crystal; case; functional; remark; Gibbs energy barrier at 80 °C (largest rise from the reactants or any minimum reached first) [kJ/mol]; log10 of the Eyring rate per bond in s⁻¹ (80 °C, 1 mol/L of etchant)
aqueous Si–N cleavage in a silicon nitride cluster model (ring Si(NH₂)₂NH(SiH₂NH)₃, site Si(NH₂)₂-NH, etching species OH⁻); 3 extra explicit H2O, [etchant] = 1 M, associative pathway; ωB97M-V/SMD//B3LYP-D4; "this method missed its lab check; the change with temperature is unreliable; ωB97M-V's Si-N barriers are far below those from measured etch rates"; 85.9; 0.2